Calculated properties

MnB2 (space group P6/mmm), +3% biaxial strain in the (0001) plane | DFT-PBEsol | lattice constant a: 3.077 Å | lattice constant c: 2.825 Å | density: 5.489 g/cm³ | mean distance to the nearest neighbour: 1.941 Å | shortest distance from Mn to its first shell of neighbours: 2.269 Å | longest distance from Mn to its first shell of neighbours: 2.269 Å [observed: unstrained MnB2 (AlB2 type, P6/mmm): a = 3.007, c = 3.037 Å; unstrained MnB2 (P6/mmm): density 5.344 g/cm³ (X-ray)]